According to HSE06@PBE, orthorhombic MgHgF4 (Cmmm) (biaxially strained by +0.8% in the (100) plane) has a theoretical energy band gap of 4.04 eV. According to DFT-LDA, trigonal Zr2SeTe3 (P3m1) (biaxially strained by -0.5% in the (0001) plane) has a theoretical energy band gap of 0.00 eV.